Calculated properties

We ran RPBE//rev-vdW-DF2 on SiHN(C(CH3)(NCH3))(CH3) adsorbed on Si-terminated MnP-type RhSi(011) (axes b < a < c) (remark: the same calculation in rev-vdW-DF2 missed its lab check) and found that its formation energy with CH₄(g), NH₃(g), SiH₄(g) and H₂(g) as reference species is 3.91 eV.
When substitutional N at the O site in amorphous InGaZnO₄ (at an O site originally bonded to Ga at 1.81 Å, Zn at 2.00 Å, In at 2.10 Å, Fermi level at the conduction band minimum, against ½N2 and ½O2) is calculated with DFT-r2SCAN (remark: a learned potential made the glass; not checked against measurements, and a related check on crystals missed; one site in one model), the ΔE_f (charge +1) is 5.46 eV and the ΔE_f (charge -1) is 4.29 eV.
We ran rev-vdW-DF2 on the cyclo-CH(O)CHCHCHCHCH adsorption structure on Ir(111) (remark: this method missed its lab check) and found that its formation energy w.r.t. H₂O(g) + CH₄(g) + H₂(g) is 5.02 eV.
When OH adsorbed on the Mo(110) surface precovered with 10.7 × 10^14 O atoms/cm² (1.12 nm² cell) is calculated with RPBE//rev-vdW-DF2 (remark: the same calculation in rev-vdW-DF2 missed its lab check on clean surfaces; the layer has a lower arrangement that the search missed), the formation energy ΔE_f with respect to gaseous H₂O and H₂ is -0.66 eV and the ΔE_ads relative to the clean surface (positive = weaker adsorption) is 0.22 eV.
We ran rev-vdW-DF2 on CHNC/Ru(0001) (remark: this method missed its lab check) and found that its formation energy w.r.t. CH₄(g) + NH₃(g) + H₂(g) is 3.01 eV.
We ran HISS on oxygen vacancy (V_O) close to the interface between amorphous Al₂O₃ and amorphous InGa₃Zn₂O₈ (2.6 Å into the amorphous InGa3Zn2O8 from interface 1, at a site bonded to 1 Ga + 2 Zn, Fermi level at the VBM of amorphous InGa3Zn2O8, against O2 molecules) (remark: one site in one model; includes a wider rearrangement of the stack; not converged with the cell's size; a lower structure may be missing; not checked against measurements) and found that its ΔE_f, charge state +2 is -2.62 eV.
We ran optB88-vdW//rev-vdW-DF2 on CHCHCC(ads) on β-Mo₂N(001) (Mo/N-term.) (remark: the same calculation in rev-vdW-DF2 missed its lab check) and found that its formation energy ΔE_f with respect to gaseous CH₄ and H₂ is 4.24 eV.
We ran optB88-vdW//rev-vdW-DF2 on AlH₂ adsorbate on RuAl(100), Al-terminated (remark: the same calculation in rev-vdW-DF2 missed its lab check) and found that its E_f relative to Al(s) and H₂(g) is -0.59 eV.
When CCC adspecies on the Si termination of tetragonal MoSi₂(112) is calculated with RPBE//rev-vdW-DF2 (remark: the same calculation in rev-vdW-DF2 missed its lab check; the surface itself rearranges), the formation energy ΔE_f with respect to gaseous CH₄ and H₂ is 6.04 eV.
When CHC adsorbed on the Rh(111) surface precovered with 6.0 × 10^14 O atoms/cm² (1.01 nm² cell) is calculated with RPBE//rev-vdW-DF2 (remark: the same calculation in rev-vdW-DF2 missed its lab check on clean surfaces), the formation energy ΔE_f with respect to gaseous CH₄ and H₂ is 4.11 eV and the ΔE_ads relative to the clean surface (positive = weaker adsorption) is 0.90 eV.
We ran DFT-HSE06 on self-trapped holes (a peroxide at charge +2) in amorphous In-Zn oxide (In:Zn = 5:1) (on atoms within a few Å of an O site at the top of the valence band, originally bonded to Zn at 1.87 Å, Zn at 1.88 Å, In at 2.07 Å, Fermi level at the conduction band minimum, against the perfect film) (remark: a learned potential made the glass; not checked against measurements, and a related check on crystals missed; one site in one model) and found that its ΔE_f (charge +2) is 2.21 eV.
We ran r2SCAN+rVV10//rev-vdW-DF2 on CH₃CH(CH₃)NC(CH₃)(O)NCH(CH₃)CH₃/Cu(111) (remark: the same calculation in rev-vdW-DF2 missed its lab check) and found that its formation energy with CH₄(g), NH₃(g), H₂O(g) and H₂(g) as reference species is 8.46 eV.
We ran r2SCAN+rVV10//rev-vdW-DF2 on Ta(NH₃)F₂ adsorbed on (10-11)-oriented ε-TaN terminated by nitrogen atoms (remark: the same calculation in rev-vdW-DF2 missed its lab check) and found that its formation energy w.r.t. Ta(s) + HF(g) + NH₃(g) + H₂(g) is -5.37 eV.
We ran rev-vdW-DF2 on CH₃O adsorbate on Mo₅Si₃(110), Si-terminated (remark: this method missed its lab check) and found that its formation energy w.r.t. CH₄(g) + H₂O(g) + H₂(g) is -0.10 eV.
We ran r2SCAN+rVV10//rev-vdW-DF2 on Rh(CH₃)(CO)₂ adsorbed on the Al/Rh termination of RhAl(110) (remark: the same calculation in rev-vdW-DF2 missed its lab check) and found that its formation energy w.r.t. Rh(s) + CH₄(g) + H₂O(g) + H₂(g) is 3.56 eV.
We ran DFT-r2SCAN on Ga on As's site near the interface of pseudomorphic Al0.25Ga0.75As on GaAs(001) (4.9 Å into the Al0.25Ga0.75As from interface 1, at a site bonded to 1 Al + 3 Ga, Fermi level at the VBM of GaAs, against α-Ga and grey As) (remark: one site in one model; not converged with the cell's size; not checked against measurements) and found that its ΔE_f, charge state +2 is 3.07 eV.